First-principles data

TASK gives the arsenic vacancy near the interface between Al2O3 and Ga-terminated GaAs(001) (4.7 Å into the GaAs from interface 1, the upper cation-terminated (001) face of GaAs against Al2O3, at a site bonded to 4 Ga) (remark: one site in one model; one charge is only metastable; the same calculation in HSE06 missed its lab check) a trap energy ET − EV for the +2/+1 transition, with respect to the GaAs valence band of -0.65 eV.